Computed values

When an O atom (bonded to 2 In, 1 Ga and 1 Zn; 2.96 Å from the defect) at interstitial H (charge -1; as H on metal; nearest metals Zn at 1.7 Å, Zn at 1.8 Å, Zn at 2.9 Å, In at 3.0 Å and Ga at 3.6 Å) in low-density amorphous structure of InGaZnO4 at 5.24 grams per cubic centimetre is calculated with HSE06 on r2SCAN geometries (remark: such values missed their lab check; a learned potential made the glass; usually not the lowest form at this charge; includes a lasting rearrangement of the glass; the sign means little, as η is near 1), the ¹⁷O NMR quadrupolar coupling parameter C_Q is -2.30 MHz.